{"formula": "Ag₂NbAsO₆", "sg": "R32", "xc": "r2SCAN meta-GGA", "remark": "doubtful: the cell and its end members may not have kept one structure", "energy of mixing from AgAsO3 and AgNbO3 in the R-3c structure [meV/atom]": 29.07}